DFT results

Crystal	Space group	Functional	Remark	Energy of mixing from CdTe and CdS in the P3121 structure [meV/atom]
Cd6 S5 Te1	P1	PBEsol	-	22.15
Cd6 S1 Te5	I222	optB88-vdW	doubtful: it includes the strain energy of another functional's geometry	14.19